Calculated properties

Formula  Space group  System  Method  Mean electron mass [electron masses]  measured
GeSiN2O  Cm, No. 8  -  GLLB-SC  0.46  -
β-tridymite SiO2  P63/mmc  -2% biaxial strain in the (11-20) plane  GGA-PBE  0.59  SiO2 (amorphous): electron mass 0.5 m_e (film, tunnelling effective mass, thermally grown thin oxide, Fowler-Nordheim tunnelling)
LiBiNF  P3m1  -  rev-vdW-DF2  0.30  -
Li8PbO6  R-3  +6.75% shear strain between [1-100] and [0001]  GGA-PBEsol  0.67  -